DFT-HSE06 run on K2ZnCoH6 (space group P-3m1) finished: density of states within about 0.2 eV of the Fermi level = 0.106 states/eV per atom, spin polarisation near the Fermi level = 100 %, largest spin moment on one atom = 0.898 μB
BLYP run on V2Pd3 (space group I4/mmm), -3% uniaxial strain along [110] finished: calculated band gap = 0.00 eV
DFT (LDA) run on Sr2SnTe3 (space group P-3m1) finished: mean electron effective mass = 0.21 electron masses
DFT-r2SCAN run on IrRh2Fe3Pt2 (space group Fmmm), on the lattice of IrRh2Fe3Co2 finished: net magnetic moment = 1.34 μB per atom
r²SCAN-L run on Hf2Zr3N4 (space group P-3m1) (remark: doubtful: the average over energy may be far from the value at the Fermi level itself, and can even change the other way) finished: density of states within about 0.2 eV of the Fermi level = 0.406 states/eV per atom
TASK run on PbMgLa2O5 (space group Immm), on the lattice of BaMgLa2O5 finished: hole mass (harmonic mean over directions) = 1.043 m_e
mBEEF run on BaB2HfO6 (space group R-3) finished: hole mass (harmonic mean over directions) = 3.645 m_e
MACE-MPA-0 (machine-learned potential) run on NaNdO2 (space group R-3m), at 6 GPa finished: volume = 14.7 Å³ per atom
TM run on SrCuMnGe2 (space group I-4m2) finished: formation energy = -0.37 eV per atom
DFT-PBEsol run on CoMn2NbO6 (space group P1) finished: shear modulus (Hill average) = 47.02 GPa, Young's modulus (Hill average) = 126.7 GPa, largest spin moment on one atom = 3.606 μB, Poisson's ratio (Hill average) = 0.347, longitudinal speed of sound in a polycrystal = 5.946 km/s, transverse speed of sound in a polycrystal = 2.875 km/s
DFT-PBEsol run on BiInF6 (space group P-3) finished: hole mass (harmonic mean over directions) = 2.353 m_e, energy relative to the R-3 order = 5.569 meV/atom
SevenNet-l3i5 (machine-learned potential) run on TaSiSe2 (space group P6_3/mmc) finished: volume = 21.4 Å³ per atom
DFT-PBEsol run on Mg4SSe3 (space group P3m1) finished: elastic constant C33 = 70.92 GPa, elastic constant C44 = 14.28 GPa, Poisson's ratio (Hill average) = 0.362, longitudinal speed of sound in a polycrystal = 4.831 km/s, transverse speed of sound in a polycrystal = 2.245 km/s, elastic Debye temperature = 256.8 K
PET-OMat-S (machine-learned potential) run on Cu2ZrTe3 (space group Imm2) finished: lowest optical phonon at the zone centre (negative if imaginary) = 21.86 cm⁻¹
HSE12 run on S2As2O9 (space group P21/c), at 1.5 GPa finished: calculated band gap = 6.45 eV
DFT-r2SCAN run on LuAlH6 (space group R-3m), at 8 GPa (remark: doubtful) finished: mean electron effective mass = 0.32 electron masses
HSE12 run on ScYSe3 (space group P2_1/m), on the lattice of ScBiSe3 finished: calculated smallest direct gap = 2.178 eV
HSE03 run on Na2Se5 (space group C2/m), +2.25% shear strain between [001] and [010] finished: onset of strong absorption (10 per μm) = 1.794 eV, reflectance at 589 nm = 38.93 %, refractive index at 589 nm = 4.138, extinction coefficient at 589 nm = 0.840, refractive index at 193 nm = 1.434, extinction coefficient at 193 nm = 1.193
DFT-PBEsol run on Li2HgSiS3Se (space group Cm) finished: mean distance from the Li site to its 4 nearest neighbours = 2.421 Å
MACE-MPA-0 (machine-learned potential) run on V4WRu (space group P4/mmm) finished: shear modulus (Hill average) = 97.43 GPa, Young's modulus (Hill average) = 260.5 GPa, elastic constant C11 = 417.9 GPa, elastic constant C12 = 181.8 GPa, elastic constant C13 = 191.0 GPa, elastic constant C33 = 434.0 GPa
DFT-r2SCAN run on SrCoPdO6 (space group P-31m), +1% uniaxial strain along [0001] finished: mean transverse strain = -0.234 %
DFT-r2SCAN run on Mn2Co4AlGe (space group P4/mmm) finished: formation energy = -0.36 eV per atom
DFT-r2SCAN run on CuTa4W5 (space group P4/mmm) finished: reflectance at 589 nm = 60.15 %, refractive index at 589 nm = 2.909, extinction coefficient at 589 nm = 3.731, refractive index at 193 nm = 1.782, extinction coefficient at 193 nm = 3.090
DFT-r2SCAN run on Ta3WAl12 (space group Immm), +2% biaxial strain in the (001) plane finished: lattice constant a = 5.514 Å, lattice constant b = 8.604 Å, lattice constant c = 10.75 Å, density = 6.839 g/cm³, mean distance to the nearest neighbour = 2.684 Å, shortest distance from Al to its first shell of neighbours = 2.665 Å
DFT-PBEsol run on trinickel silicide (Ni3Si) (space group Fm-3m) finished: volume = 10.5 Å³ per atom
BEEF-vdW run on Ca2MnN3 (space group P-1) (remark: doubtful: the gap is so narrow that the bands may be crossed or inverted) finished: calculated smallest direct gap = 0.132 eV
r²SCAN+D3(BJ) run on niobium oxide dichloride (NbOCl2) (space group C2/m) finished: calculated band gap = 0.92 eV
PET-OMAD-S (machine-learned potential) run on TaMo2Si2C5 (space group P3m1) finished: formation energy = 0.17 eV per atom
DFT-r2SCAN run on Cs2CrF4 (space group I4/mmm) (remark: not the ground state) finished: net magnetic moment = 0.00 μB per atom
PET-OMat-S+D3(BJ) (machine-learned potential) run on GdAgOSe (space group P4/nmm), +1.5% biaxial strain in the (001) plane finished: volume = 18.3 Å³ per atom
DFT-r2SCAN run on Mn2Co3NiAu2N (space group Fmm2), -0.75% biaxial strain in the (001) plane finished: longest distance from Co to its first shell of neighbours = 2.014 Å, strain normal to the (001) plane = 0.729 %
EV93 run on C6H10N4O (space group P-1) finished: mean electron effective mass = 3.07 electron masses